HSE06@PBE predicts that Hf2GeSiO8 [C2] has a calculated largest energy gap near the Fermi level of 6.615 eV and a calculated energy gap between occupied and unoccupied states of 6.615 eV.

DFT-PBE predicts that a (111) thin film of Fe₃Ge (around 8 angstroms thick, outermost iron swapped out for nickel) has a N(E) within ~0.2 eV of E_F of 1.071 states/eV per atom, a spin polarization around the Fermi energy of -68.58 % and a maximum atom-resolved spin moment of 2.163 μB.

optB88-vdW gives trigonal Zr₄Al₂CN [P3̄m1] a N(E) within ~0.4 eV of E_F of 0.380 states/eV per atom.

DFT-PBE predicts that an In dopant on a Ca site in cubic CaF₂ [Fm3̄m] (1/8 substitution) (remark: doubtful) has a total spin moment m_s of the cell of 1 μB and a maximum atom-resolved spin moment of 0.885 μB.

DFT-HSE06 predicts that the (112̄0) trigonal ordered Al₀.₅In₀.₅CuO₂ surface [P3̄m1] (7.8-Å-thick slab) has an E_vac − E_CBM of 3.8 eV.

DFT-PBE gives the (101̄0) trigonal Sc₂AlN₃ surface [P3̄m1] (5.4-Å-thick slab) a surface energy γ of 2.4 J m-2.

DFT-r2SCAN predicts that the (11-20) surface of CsCrS2 [R-3m] (5.5 Å film) has an average distance from each atom to its closest neighbor of 2.590 angstrom, an extent of the slab's atomic coordinates along the surface normal of 5.185 angstrom and a minimum atomic pair distance r_min of 2.240 angstrom.

SevenNet-0 (machine-learned potential) predicts that tetragonal ordered Mg₀.₂₅Cd₀.₂₅Zn₀.₅O [I4̄2m] has a ΔH_f of -1.6 eV/atom.

PBE+D3(BJ) gives Ge substituting for Ga (next to 1 Ga and 3 S) in GaAlSeS [P3m1] (1 in 8) an a of 3.682 angstrom, a c of 15.89 angstrom, an average distance from the impurity site to the 4 nearest atoms of 2.461 angstrom and a relative change in mean atomic volume of 0.552 %.

WC gives orthorhombic CdAsP [I2₁2₁2₁] a calculated band gap of 0.5 eV.

DFT-PBEsol gives the (010) monoclinic ordered GeS₀.₅Te₀.₅ surface [Cm] (6.0-Å-thick slab) an E_vac − E_CBM of 4.2 eV.

rigid-ion Morse (force field) gives triclinic ZrSnGeSiO₈ [P1̄] a polycrystalline shear modulus in the Voigt-Reuss-Hill approximation of 131.3 GPa, a modulus of elasticity (Hill average) of 336.2 GPa and a largest normal-mode wavenumber at the simulation cell's Brillouin-zone center of 956.3 cm-1.

RPBE predicts that orthorhombic NbMoN₂ [Imm2] (remark: doubtful: it includes the strain energy of another functional's geometry) has a ΔH_f of -0.5 eV/atom.

DFT-PBEsol gives the (010) surface of Sr3P4 [Fdd2] (4.3 Å film) an E_vac − E_CBM of 1.9 eV.

PET-OMAD-S (machine-learned potential) predicts that the (112̄0) hexagonal HfMoN₂ surface [P6̄m2] (7.3-Å-thick slab) has a surface energy γ of 1.3 J m-2.

RPBE gives the (110) tetragonal ordered Hf₀.₅Zr₀.₅O₂ surface [I4₁/a] (5.4-Å-thick slab) an E_vac − E_CBM of 2.1 eV.